{"compound": "hcp elemental silver(11-20) surface", "system": "7.2 Å thick film", "method": "GGA-PBEsol", "average distance from each atom to its closest neighbor [angstrom]": 2.769, "z_max − z_min of the slab's atomic positions [angstrom]": 5.540, "smallest interatomic separation [angstrom]": 2.769}